| Crystal | System | Theory | Remark | D$_{SS}$ [MHz] | Absolute value of the rhombic ZFS parameter E (spin-spin part) [MHz] |
|---|---|---|---|---|---|
| 4H-SiC | Hg$_{Si}$, polytype: 4H, defect charge: +1, total spin: 3/2, Si site: hexagonal, approx. defect point group: C3v | r2SCAN on HSE06 geometries | such values missed their lab check; not corrected for spin contamination; values under 150 MHz may be the supercell's | 99 | 0.00 |